Simulation summary

CdTe, Sb replacing Cd (SbCd), M_tot = 1 μ_B at q = +2, M_tot = 0 μ_B at q = +1 by r2SCAN meta-GGA (remark: one charge would lose its carrier to a band; such energies were too low in their lab check) -> vertical emission energy for radiative capture of an electron by the defect in charge state +2 1.12 eV
the gas-phase dissociative ionization e⁻ + TeMe(OtBu) → Te(OtBu)⁺ + CH3 + 2 e⁻ by ωB97M-V//ωB97X-D3(BJ) (remark: not checked against measurements) -> E_th (thermochemical, 0 K) 10.18 eV
aqueous cleavage of the Si-H bond of SiH-H on an edge of a ten-atom cage cut from silicon and capped with H, as on a (100) face (a cluster model of silicon) by OH⁻ with N(CH3)4⁺, 3 extra explicit H2O, [preassociated etchant] = 1 M, associative mechanism by r2SCAN-D4/SMD//B3LYP-D4 (remark: this method missed its lab check) -> ΔG(separated reactants → reactant complex) at 25 °C 29.1 kJ/mol, ΔG of TS1 for Si-O bond formation at 25 °C with respect to the separate reactants 48.4 kJ/mol, ΔG(INT1, adduct) at 25 °C relative to separated reactants 22.0 kJ/mol, ΔG of TS2 vs. separated reactants (Si–H cleavage, 25 °C) 54.5 kJ/mol, free energy of intermediate 2, with the bond cleaved and a new group on the centre, relative to the isolated reactants at 25 °C 38.5 kJ/mol, ΔG(separated reactants → product complex) at 25 °C -59.9 kJ/mol
AlH3Cl adsorbed on Al/Cu-terminated η2-CuAl(001) (axes b < c < a) by rev-vdW-DF2 -> net Bader charge of the adsorbate -1.18 e, ΔWF on adsorption, 1.23 nm² per adsorbate 0.77 eV, top harmonic vibrational frequency of the adsorbed species 1564 cm-1
As vacancy with added O near the Al2O3/As-terminated GaAs(001) interface, in the GaAs, 0.7 Å away from interface 1 with Al2O3, top (001) face, arsenic termination by HSE06 hybrid DFT (remark: one site in one model; includes a wider rearrangement of the stack; the defect moves or rebonds away from this site; not checked against measurements) -> ΔE_rxn for passivation at E_F = (E_C + E_V)/2 of GaAs (molecular O2 reservoir, negative = exothermic) -4.88 eV, passivation reaction energy (negative if exothermic) from H2O, releasing H2 (Fermi level at mid-gap of GaAs) -2.26 eV
monoclinic ZrO2, Sc–H defect pair (Sc_Zr–H_i), most favourable atomic arrangement for each defect charge by HSE06 hybrid DFT (remark: not checked against measurements) -> formation energy relative to the unstrained crystal at -1.5% hydrostatic volume strain, defect charge 0 -13 meV, formation energy relative to the unstrained crystal at +1.5% hydrostatic volume strain, defect charge 0 4 meV, formation enthalpy change of the defect in charge state 0 with -2% equibiaxial strain in the (001) plane 105 meV, formation enthalpy change of the defect in charge state 0 with +2% equibiaxial strain in the (001) plane -76 meV, ΔE_f (q = 0) at -1% strain under uniaxial stress along [100] 10 meV, ΔE_f (q = 0) at +1% strain under uniaxial stress along [100] -14 meV
tetragonal Ti2CN (I4_1/amd, tetragonal), vacancy-mediated migration of Os, ordered alloy, substitutional on the Ti site, paired with a Ti vacancy by r2SCAN meta-GGA -> net Bader charge of the Os atom in the transition state 0.86 e, m_Os at the TS 0 Bohr magnetons, V_rel (saddle point) 5.5 Å3, minimum Os-C distance at the transition state 2.00 Å, minimum Os-N distance at the transition state 2.07 Å, minimum Os-Ti distance at the transition state 2.53 Å
parallel bilayer of CdI2-type ZnCl2 on HfS2 with its upper layer shifted 5/6 of the cell's long diagonal from AbC CaB stacking, lateral sites named A, B, C from below, anions in upper case, cations in lower case, layers strained to a common in-plane lattice, AbC AbC at 1/3 by r2SCAN+rVV10 (remark: not checked against measurements) -> total energy referenced to the AbC AbC stacking order 38.10 meV per unit cell, interlayer separation measured between the facing planes of atoms 3.413 Å, Δφ (electrostatic potential in vacuum, above minus below) 76.8 mV
rearranged form of bare C54-TiSi2(001), after adsorbing 7.7 O per nm², removal of one surface atom as TiO2(g), 1.57 nm² cell by rev-vdW-DF2//r2SCAN+rVV10 (remark: not checked against measurements; a rebuilt layer, which a real surface needn't reach; an upper bound) -> lowest removal energy found among the sites, with any ligands supplied by the surface 6.60 eV
C GB diffusion, Σ13 (510)[001] symmetric tilt boundary in bcc Mo by r2SCAN meta-GGA (remark: this method missed its lab check) -> total activation energy for diffusion along [001] 1.56 eV, total activation energy for diffusion along [1-50] 3.11 eV, activation energy in the easiest direction minus the bulk value 0.24 eV, segregation-corrected activation energy difference, Q_gb + E_seg − Q_bulk (easiest direction) -2.41 eV
a-InGaZnO (In:Ga:Zn = 4:2:3), In atom (bonded to 5 O; to 6 O without the defect; 2.40 Å from the defect) at an O vacancy (charge 0; the missing O was bonded to 1 In, 1 Ga and 2 Zn; nearest metals Ga at 1.5 Å, Zn at 1.7 Å, Zn at 2.1 Å, In at 2.4 Å and Zn at 3.4 Å) by r2SCAN meta-GGA (remark: such values missed their lab check, which had only other elements; a learned potential made the glass) -> ¹¹⁵In quadrupolar coupling constant C_Q 268 MHz, asymmetry parameter η of the electric field gradient tensor 0.55
AlN, C replacing Al (CAl), net magnetization 1 μB (q = -2), 0 μB (q = -3), metastable geometry for q = -2 by HSE06 + one-dimensional multiphonon theory (remark: one charge is never the lowest (negative U); such values missed their lab check badly, and real capture can be far faster) -> electron-capture cross section of the -2 charge state at 300 K, direct multiphonon process 1.1e-20 cm², electron-capture cross section of the -2 charge state at 150 K, direct multiphonon process 8.1e-22 cm², electron-capture cross section of the -2 charge state at 450 K, direct multiphonon process 3.6e-20 cm², electron capture coefficient C_n at 300 K by direct multiphonon capture, initial charge state -2 2.4e-13 cm³/s, thermal activation energy of σ_n near 300 K, electron capture at q = -2 0.08 eV
As-substituted Si dangling bond with N_2O back-bonds near the Si4O5N2/Si(001) interface, depth in a-Si4O5N2 = 4.1 Å, relative to interface 1 by HSE06 hybrid DFT (remark: one site in one model) -> total spin magnetisation in charge state 0 0.00 Bohr magnetons, distance from the As atom to its nearest bonded neighbor, O, in the 0 charge state 1.799 Å, IAO partial charge on As (charge state 0) 1.12 e
GaSb, Ga-on-Sb antisite defect (GaSb), most favourable atomic arrangement for each defect charge by HSEsol (remark: not checked against measurements) -> (1−/2−) charge transition level above the VBM 0.18 eV, pressure coefficient of the (-1/-2) charge transition level with respect to the valence band edge 3 meV/GPa, shift per unit pressure of the (-1/-2) trap depth measured from the conduction band edge, E_C − E_T 139 meV/GPa
Ti5Si3 (P63/mcm), C migration by the interstitial mechanism, at the highest saddle for diffusion in three dimensions, C next to 2 Si and 3 Ti by r2SCAN meta-GGA (remark: rough, from a coarse k-mesh) -> relaxation volume 5.3 Å3
gas-phase oxygen transfer MoCp(CO)(NO) + N2O → MoOCp(CO)(NO) + N2 by ωB97X-D3(BJ) (ωB97X-V for some structures) -> ΔS‡(298 K, 1 bar) relative to separated reactants on the singlet surface -162.0 J/(mol K), zero-point energy correction to the activation enthalpy from separated reactants (singlet pathway) -1.5 kJ/mol
amorphous form of Ga2O3, Ga atom (bonded to 6 O; 3.46 Å from the defect) at an O vacancy holding one H (charge +1; as H on metal; the missing O was bonded to 3 Ga; nearest metals Ga at 1.9 Å, Ga at 1.9 Å, Ga at 2.2 Å, Ga at 3.2 Å and Ga at 3.4 Å) by LAK on r2SCAN geometries (remark: such values missed their lab check; a learned potential made the glass) -> ⁷¹Ga quadrupole coupling constant (C_Q) -16.0 MHz
melt-quenched amorphous InGaZnO4 (quench rate 3 K/ps), Zn atom (bonded to 4 O; 3.16 Å from the defect) at an O vacancy with one H 4.4 Å away (charge +1; as H on metal; the missing O was bonded to 2 Ga and 1 Zn; the metals nearest to the vacant site are Ga at 1.8 Å, Ga at 2.0 Å, Zn at 2.7 Å, Zn at 2.9 Å and Zn at 3.2 Å) by LAK on r2SCAN geometries (remark: such values missed their lab check; a learned potential made the glass) -> nuclear quadrupole coupling constant C_Q of ⁶⁷Zn -18.9 MHz
fluorinated (-111) surface of monoclinic ZrO2 with 18.0 F atoms per nm², reaction Zr* + 4 F* + NMe3(g) → Zr vacancy + ZrF4(NMe3)(g) at a top Zr atom (originally bonded to 6 F; already out on the surface, 6.4 Å from its lattice site), 1.33 nm² cell of a rebuilt version of the surface by r2SCAN+rVV10 (remark: not checked against measurements; the surface has many rebuilt forms, and lower ones may exist; the surface is metastable, as it has a lower form) -> overall reaction energy per removed atom 1.30 eV
SiO2 on GaN(1-100), Ga dangling bond (backed by three N) (charge +1; 1.0 Å into the GaN from the interface; nearest its centre are Ga at 0.0 Å, N at 1.9 Å and N at 1.9 Å) in a stack by PBEsol on HSE06 geometries (remark: atoms' shifts narrowly missed their lab check; one small model of the interface) -> initial-state contribution to the defect-induced Ga 2p binding-energy shift ΔE_B, averaged over 4 atoms at a distance of 3.2 Å from the defect center 0.54 eV, initial-state contribution to the defect-induced O 1s binding-energy shift ΔE_B, averaged over 2 atoms at a distance of 3.4 Å from the defect center 0.66 eV, initial-state contribution to the defect-induced N 1s binding-energy shift ΔE_B, averaged over 2 atoms at a distance of 3.4 Å from the defect center 0.49 eV
MgO (Fm-3m), Al on Mg's site next to N on O's site, charge +1, spin 1/2, about C2v symmetry, nucleus: Mg with 5 O at 2.05 to 2.13 Å and 1 N at 2.16 Å, 2.16 Å from the atom with the most spin, mean of 4 alike by HSE06 hybrid DFT (remark: the isotropic part lacks core polarization) -> isotropic part of the ²⁵Mg hyperfine tensor -0.78 MHz, ²⁵Mg axial hyperfine parameter b (A∥ = a + 2b) -1.07 MHz
an α-In2Se3-type monolayer of AlGaSe3 (Se-Al-Se-Ga-Se from the bottom), the polar form is the one with its fourfold metal below, in a form with sixfold metals and the middle anion off-centre, on the polar form's lattice by r2SCAN+rVV10 (remark: not checked against measurements) -> total energy minus that of the polar structure 25.81 meV per 5-atom cell
amorphous In-Zn oxide (In:Zn = 2:1), O atom (bonded to 2 In and 2 Zn; 2.55 Å from the defect) at an O vacancy (charge 0; the missing O was bonded to 4 In; nearest metals In at 1.4 Å, In at 2.0 Å, In at 2.4 Å, In at 2.8 Å and Zn at 3.7 Å) by LAK on r2SCAN geometries (remark: such values missed their lab check; a learned potential made the glass) -> ¹⁷O QCC (C_Q) 2.64 MHz
the reaction Pt(CH3)2(CO)2(g) + H2(g) → Pt(s) + 2 CO(g) + 2 CH4(g) by ωB97M-V with measured sublimation enthalpies (remark: this method missed its lab check) -> change in enthalpy on reaction, ΔH, at 298 K -1.83 eV
Ge(111) whose outermost Ge atoms each hold one H, reaction Ge-H* + ZnEt2 → Ge-ZnEt* + C2H6 (ligand exchange on a hydrogen-ended surface), slab model with a 1.25 nm² lateral cell by transition-state theory on HSE06-D3(BJ)//r2SCAN+rVV10 (remark: not checked against measurements) -> log10 of the gas-surface reaction rate in s⁻¹ per free site at a reactant gas pressure of 1 Torr and 100 °C -7.2, log10 of the gas-surface reaction rate in s⁻¹ per free site at a reactant gas pressure of 1 Torr and 200 °C -5.4, log10 of the gas-surface reaction rate in s⁻¹ per free site at a reactant gas pressure of 1 Torr and 300 °C -4.3, log10 of the gas-surface reaction rate in s⁻¹ per free site at a reactant gas pressure of 1 Torr and 400 °C -3.4, log10 k_ads→TS (k in s⁻¹) at 100 °C -2.0, log10 k_ads→TS (k in s⁻¹) at 200 °C 1.1
reaction Cu(hfac)2(g) + 7/3 Al(CH3)3(g) → CuAl2(s) + 1/3 Al(hfac)(CH3)2(g) + CF2CCHCCF(g) + 19/3 CH3F(g) + 10/3 CO(g) + 2/3 HF(g), hfac: hexafluoroacetylacetonate by ωB97M(2) with measured sublimation enthalpies and rev-vdW-DF2's formation energy of the solid (remark: the same calculation in ωB97M-V missed its lab check) -> change in enthalpy on reaction, ΔH, at 298 K 5.58 eV
non-crystalline In-Zn oxide of metal composition In:Zn = 1:2, 24 O atoms (those within 4 Å of the defect) at an O vacancy with two H 4.1 and 4.2 Å away (charge 0; as two H on metals; the missing O was bonded to 4 In; the metals nearest to the vacant site are In at 2.3 Å, In at 2.6 Å, In at 2.6 Å, In at 2.8 Å and Zn at 3.0 Å) by r2SCAN meta-GGA (remark: not checked against measurements; a learned potential made the glass) -> average initial-state O 1s BE shift vs. the same atoms in the defect-free cell -0.08 eV
non-crystalline In-Ga oxide of metal composition In:Ga = 1:2, 48 Ga atoms, pristine, quenched model 3 by r2SCAN meta-GGA (remark: such values missed their lab check; a learned potential made the glass) -> ⁷¹Ga C_Q magnitude averaged over all sites 17.0 MHz, mean abs(C_Q) of ⁷¹Ga (26 sites, Ga–O CN = 4) 17.4 MHz, mean abs(C_Q) of ⁷¹Ga (18 sites, Ga–O CN = 5) 17.4 MHz, mean abs(C_Q) of ⁷¹Ga (4 sites, Ga–O CN = 6) 11.9 MHz
pristine NiSi(010) in the Pnma setting with b as the smallest lattice parameter, C atom (in C4H9S; bonded to 2 H and 2 C; one of 2 alike) of reacted BuSH (split into C4H9S (on Si) and H (on Si)), surface coverage 0.89 nm⁻² by PBEsol ΔSCF on r2SCAN+rVV10 geometries (remark: its lab check passed, but had no case like this; the thin slab distorts; the surface is metastable, as it has a lower form; other products may be lower; the hole is probably overscreened in this small cell) -> C 1s core-level binding energy (CLBE, Fermi-level reference, aligned to one measured peak) 284.99 eV
bare Au(111) following oxygen adsorption, 20.6 × 10¹⁴ cm⁻² O added, periodic surface cell, 0.87 nm² in area by rev-vdW-DF2//r2SCAN+rVV10 (remark: a rebuilt layer, which a real surface needn't reach; r2SCAN+rVV10 missed its lab check on level shifts) -> electron work function 6.91 eV, Φ(modified) − Φ(unmodified) 1.47 eV
gas-phase conversion of HfCl2F2 to HfClF3 via protonolysis by HF with release of HCl by transition-state theory with Eckart tunneling on PW6B95-D3(BJ)//ωB97X-D3(BJ) (remark: the same calculation in ωB97M-V missed its lab check on rates; overstated, as the saddle lies below the reactants) -> log10(k_∞/cm³ molecule⁻¹ s⁻¹) at 100 °C -12.7, log10(k_∞/cm³ molecule⁻¹ s⁻¹) at 200 °C -12.7, log10(k_∞/cm³ molecule⁻¹ s⁻¹) at 300 °C -12.7, log10(k_∞/cm³ molecule⁻¹ s⁻¹) at 400 °C -12.7
cubic HfC (Fm-3m, cubic), vacancy-mediated migration of In, Hf-site substitutional–vacancy pair, vacancy also on the Hf site by optB86b-vdW on r2SCAN geometries (remark: not checked against measurements; a lower resting form isn't counted) -> solute–vacancy binding energy (positive = attractive) 1.84 eV